DFT results

HfWO5 (I4mm, No. 107)
functional: CHGNet 0.3.0 (machine-learned potential)
lowest q = 0 optical phonon frequency ν_opt (minus sign if imaginary): -149.4 cm^-1